Calculated properties

1. cubic Ni2PdSn (Fm-3m, no. 225), cell parameters taken from Ni2CuSn: GGA-PBEsol N(E) within ~0.2 eV of EF 0.546 states/eV per atom, mean carrier speed at the Fermi energy 6.061 10⁵ m/s, maximum atom-resolved spin moment 0.000 Bohr magnetons
2. fluorite-type AuIn2: GGA-PBEsol N(E) within ~0.2 eV of EF 0.346 states/eV per atom, mean carrier speed at the Fermi energy 11.42 10⁵ m/s
3. orthorhombic MoAg (Cmmm, no. 65), [001] axis strained uniaxially by +2%: DFT-LDA N(E) within ~0.2 eV of EF 0.673 states/eV per atom, mean carrier speed at the Fermi energy 5.612 10⁵ m/s
4. HfZr3C2N2 (Cm), -3% biaxial strain in the (001) plane: DFT-LDA (remark: doubtful: the k-mesh, or the interpolation on it, may be too coarse) N(E) within ~0.2 eV of EF 0.248 states/eV per atom